Computed values

rutile TiO2 (P42/mnm), Al on Ti's site next to F on O's site, charge -1, spin 1/2, about C1 symmetry, nucleus: O with 3 Ti at 1.88 to 2.03 Å, 2.03 Å from the atom with the most spin, mean of 2 alike | HSE06 | a_iso(¹⁷O) 5.93 MHz | anisotropic ¹⁷O hyperfine coupling constant b (A∥ = a + 2b) -2.62 MHz | nuclear quadrupole coupling constant of ¹⁷O 1.34 MHz | ηQ 0.88 | atomic spin population (Voronoi partitioning) 0.015 electrons | s-projected spin magnetization within the atom's PAW sphere -0.001 electrons